Simulation summary

[HSE06] NaLiBeGeSe4 (I-4), -0.5% uniaxial strain along [001]: electron effective mass = 0.67 m0
[MACE-MPA-0 (machine-learned potential)] BaHfPd2Sb2 (P-3m1): volume = 25.1 Å³ per atom
[MGGAC] Sc2CoIn (P4/mmm) (remark: doubtful): net spin moment = 0.25 μ_B/atom
[MS1] monoclinic PbN₃Cl (P2₁/m) (remark: doubtful): electron effective mass = 0.76 m0
[rev-vdW-DF2] tetragonal Mg₃Sn₂ZnO₆ (P4mm): electron effective mass = 0.37 m0
[rVV10] SnMo2Se8 (P-3m1) (remark: without LO-TO splitting): highest-frequency Γ mode without LO–TO splitting = 314 1/cm
[PBEsol] Fe2Co2Pd5Au3 (Cm): N(E) within ~0.4 eV of EF = 0.868 states/eV per atom, spin polarization P close to the Fermi level = -60.15 %, highest spin moment of any atom = 3.114 μ_B
[PBEsol] Nb3InN (Cmcm): Debye temperature ΘD from the average sound velocity = 352.8 K
[r2SCAN+D3(BJ)] orthorhombic CI₄ (Fdd2): calculated energy gap = 1.32 eV
[PBEsol] ZrWO4 (I41/amd): lowest zone-center optical phonon frequency (negative if imaginary) = -87.98 1/cm
[HSE06] monoclinic Tl₂SnF₂Cl₄ (C2/m), (001) in-plane biaxial strain of -2%: calculated energy gap = 3.87 eV
[MACE-MPA-0 (machine-learned potential)] MgCo2B2 (I4/mmm) (remark: without LO-TO splitting): highest-frequency Γ mode without LO–TO splitting = 519 1/cm